We ran r2SCAN on r2SCAN+rVV10 geometries on a free-standing HfO2 slab (parent phase: antipolar orthorhombic Pbca, orientation: (100), cation layers: 6) (ε∥ = -1.5% (biaxial), both faces clean, (hkl) in the 10.0 × 5.2 × 5.0 Å setting) (remark: not checked against measurements) and found that its γ_surf (mean of both faces, relative to the equally strained crystal) is 2.2 J/m2, its ΔE vs. unstrained bulk m-phase (P21/c) is 652.6 meV per cation, its energy of the corresponding bulk at the same strain with respect to unstrained monoclinic (P21/c) bulk is 72.4 meV per cation and its magnitude of the vacuum-level offset between the two faces is 0.35 eV.
We ran r2SCAN on r2SCAN+rVV10 geometries on a free-standing (100) film of 7 cation layers cut from monoclinic (P21/c) Hf0.5Zr0.5O2 (Hf and Zr in alternate planes, bare) (remark: not checked against measurements) and found that its γ_surf (mean of both faces) is 2.1 J/m2, its energy measured from that of the bulk P21/c monoclinic structure is 502.0 meV per cation and its magnitude of the vacuum-level offset between the two faces is 0.22 eV.